First-principles data

According to transition-state theory on r2SCAN+rVV10, the reaction Mo(cht)(CO)3 → Mo(cht)(CO)2* + CO (Mo(cht)(CO)3 = tricarbonyl(cycloheptatriene)molybdenum) at a full inhibitor layer of bis(dimethylamino)dimethylsilane (bound by SiMe2(NMe2)2 + H* → SiC4H12N* + C2H7N; 1.8 per nm²), less one molecule per cell, on non-crystalline Al2O3 with 7.2 surface OH groups per square nanometer (supercell area 1.11 nm², p_gas = 10 Pa) (remark: not checked against measurements; one patch of a glass that a learned potential made; the slab has a lower form; with estimated vibrations) has an Arrhenius activation energy for reaction from the adsorbed state (250 °C) of 1.54 eV, a log10 of the attempt frequency for reaction from the adsorbed state in s⁻¹ at 250 °C of 13.1, a log10[k(250 °C)/s⁻¹] for the adsorbed precursor state reacting of -1.8, a log10 of the rate constant of the reverse reaction in s⁻¹ at 250 °C of 7.9 and a log10 of the reactive uptake coefficient at 250 °C of -10.4.

According to ωB97M-V//ωB97X-D3(BJ), gaseous MoO(acac)⁺ (cation of: (acetylacetonato)oxomolybdenum) has a ground-state spin multiplicity (2S + 1) of 3.

According to LAK on r2SCAN geometries, an O vacancy (charge +1; the missing O was bonded to 4 Zn; nearest metals Zn at 1.9 Å, Zn at 1.9 Å, Zn at 2.1 Å, Zn at 2.8 Å and Ga at 3.3 Å) in amorphous Ga-Zn oxide (Ga:Zn = 1:1) (remark: not checked against measurements; a learned potential made the glass; this form is never the stable one in HSE06) has an rms width of the whole ESR spectrum from In, Ga and H hyperfine coupling of 2.2 mT, an rms EPR linewidth ΔB_rms (whole pattern, In, Ga and H hyperfine structure, top-contributing nucleus left out) of 1.2 mT and a spin participation number divided by the number of atoms in the cell (N ≈ 160) of 0.055.

At the PBE0-D3(BJ)//ωB97X-D3(BJ) level, the gas-phase dissociative ionization e⁻ + SiCl(NH2)3 → Si(NH2)3⁺ + Cl + 2 e⁻ (remark: not checked against measurements) shows a 0 K thermochemical threshold energy of 10.42 eV.

According to r2SCAN+rVV10, the reaction O-H* + GaMe3 → O-GaMe2* + CH4 (first ligand exchange) on Si(100)-(2×1) with one OH and one H per dimer, all OH on the same side of the dimer row (1.18 nm² slab cell) (remark: this method missed its lab check on barriers; includes a rearrangement after desorption) has an overall reaction barrier, maximum energy rise from any state to a subsequent state, including product desorption of 0.87 eV.

According to r2SCAN, an O atom (bonded to 1 In, 1 Ga and 2 Zn; 3.17 Å from the defect) at an O vacancy holding two H (charge 0; as two H on metals; the missing O was bonded to 1 In, 2 Ga and 1 Zn; nearest metals Zn at 1.9 Å, Ga at 2.0 Å, In at 2.2 Å, Ga at 3.0 Å and Ga at 3.2 Å) in amorphous multicomponent oxide with In, Ga and Zn cations in a mole ratio of 1:2:1 (remark: such values missed their lab check; a learned potential made the glass; includes a lasting rearrangement of the glass) has a C_Q (e²qQ/h) of ¹⁷O of 2.91 MHz and a quadrupole asymmetry parameter η of 0.38.

At the transition-state theory on HSE06-D3(BJ)//r2SCAN+rVV10 level, the reaction O-H* + Ru(acac)2(CO)2 → O-Ru(acac)(CO)2* + Hacac (Ru(acac)2(CO)2 = bis(acetylacetonato)dicarbonylruthenium) on non-crystalline Ta2O5 with 4.7 surface OH groups per square nanometer (supercell area 1.27 nm², p_gas = 10 Pa) (remark: r2SCAN+rVV10 missed its lab check on sticking probabilities; crowded by its periodic images; one patch of a glass that a learned potential made; the saddle may be that of another motion; the slab has a lower form) shows an Arrhenius activation energy for reaction from the adsorbed state (250 °C) of 1.27 eV, a log10[k(250 °C)/s⁻¹] for the adsorbed precursor state reacting of 1.2, a log10 of the rate constant of the reverse reaction in s⁻¹ at 250 °C of 12.4 and a log10 of the reactive uptake coefficient at 250 °C of -2.6.

At the r2SCAN+rVV10 level, an unsupported 12-cation-layer Hf0.5Zr0.5O2 (011) slab cleaved from the monoclinic P21/c phase (Hf/Zr/Hf/Zr plane sequence, bare faces) (remark: not checked against measurements) shows a mean d(M–O_2c) at the surface of 1.98 Å, a mean Bader charge q_B of μ_2-O at the surface of -1.21 e, a mean d(M–O_3c) at the surface of 2.12 Å and a mean Bader charge q_B of μ_3-O at the surface of -1.32 e.

According to LAK on r2SCAN geometries, an O atom (bonded to 1 Ga and 2 Zn; 3.01 Å from the defect) at an O vacancy (charge +2; the missing O was bonded to 1 Ga and 3 Zn; nearest metals Ga at 2.1 Å, Zn at 2.4 Å, Zn at 2.4 Å, Zn at 2.6 Å and Zn at 2.9 Å) in amorphous multicomponent oxide with In, Ga and Zn cations in a mole ratio of 1:3:6 (remark: such values missed their lab check; a learned potential made the glass; includes a lasting rearrangement of the glass) has a C_Q (e²qQ/h) of ¹⁷O of 4.46 MHz.

According to PBE0-D3(BJ), the gas-phase reaction Zr(NH2)2(NMe2)2 → Zr(NH2)2(NMe2) + NMe2 (remark: not checked against measurements) has a BDE at 298 K of 345.8 kJ mol⁻¹ and an entropy of reaction at 298 K and 1 bar of 180 J/(mol K).

According to ωB97M-V//ωB97X-D3(BJ), the gas-phase dissociative ionization e⁻ + SiH3(CH2Ph) → SiH3⁺ + CH2Ph + 2 e⁻ (remark: not checked against measurements) has a 0 K thermochemical threshold energy of 11.23 eV.

According to r2SCAN+rVV10, (cyclopentadienyl)trimethoxohafnium adsorbed on a full inhibitor layer of acetic acid (bound by AcOH → C2H3O2* + ½ H2; 7.4 per nm²), less one molecule per cell, on bare W(110) surface (lateral cell area: 1.48 nm²) has a shortest distance from the molecule's O to an inhibitor's H of 2.25 Å, a Hf height of the precursor above the pristine layer's top heavy atom of 2.8 Å and a sum of the Bader net atomic charges over the adsorbed molecule of 0.01 e.

At the B2GP-PLYP-D3(BJ)//ωB97X-D3(BJ) level, the gas-phase ion-pair formation e⁻ + IrCp(PMe3) → IrCp⁻ + PMe3⁺ + e⁻ (remark: not checked against measurements) shows a 0 K thermochemical threshold energy of 9.68 eV.

According to PBEsol, (Y, Si)-codoped HfO2 in the antipolar Pbca structure (6.25% and 3.12% cation substitution, respectively, with compensating vacancies at 1.56% of O sites) (unstressed, disorder represented by a single Hf29Y2SiO63 quasirandom cell) (remark: not checked against measurements) has a smallest pseudocubic lattice constant of 5.009 Å, an intermediate-length cell edge in the pseudocubic setting of 5.062 Å and a max(a_pc, b_pc, c_pc) of 5.213 Å.

At the rev-vdW-DF2//r2SCAN+rVV10 level, the etch step *In + *OH + HF(g) + NH3(g) → *In-F + H2O(g) + NH3(g) (HF turning OH into H2O, with NH3 as the proton's relay, with its F going to In) on amorphous InGaZnO4 with 6.9 OH per nm² (1.16 nm² cell) (remark: not checked against measurements; one patch of a glass that a learned potential made; the surface is metastable, as it has a lower form) shows a total co-adsorption energy of the two molecules in the initial state, negative for binding of -1.54 eV, an energy of reaction at the most favorable site found, from isolated reactants to desorbed products of -0.48 eV and a reaction energy from the separated reactants to the adsorbed products, before desorption of -1.58 eV.

According to r2SCAN+rVV10, the 180° DW on (10-10) in wurtzite-type InN (zigzag polarity-inversion boundary (IDB*), -2% strain along both axes perpendicular to the polar axis) (remark: not checked against measurements; one structure has almost no gap; small changes of the gap are unreliable) has a calculated E_g (of a single domain, on the supercell's k-mesh) of 0.02 eV, a calculated E_g (with the walls, on the supercell's k-mesh) of 0.06 eV, an upward shift of the valence band top from its single-domain position of 0.01 eV and a conduction band edge energy referenced to the single-domain conduction band edge of 0.05 eV.